Formula	Symmetry	Method	Permittivity at 633 nm (ε1)	Permittivity at 633 nm (ε2)
Ca2Cu3ZnSi4	P-4m2	r2SCAN	2.4	13
Y3AuGa3Ge2	P-62m	r2SCAN	5.1	22
PbCl3	Pmmn	r²SCAN+rVV10	0.79	0.37
Y3ScSi2	Immm	r2SCAN	2.6	20
LaCuZnIn	F-43m	r2SCAN	-12	20
HfNi4Rh	F-43m	r2SCAN	-5.9	24
FeCoNi6	P4/mmm	r2SCAN	-13	28
BaLaPd4	F-43m	r2SCAN	5.4	18
YSnOSe2	P4/nmm	r²SCAN+rVV10	4.1	2.0
NiMn2O6	P-31m	r²SCAN+U	4.7	1.8
Ba2ZnSi	P21/m	r2SCAN	3.9	11
ThCr2Si2-type ScCo2Si2	-	r2SCAN	-4.1	14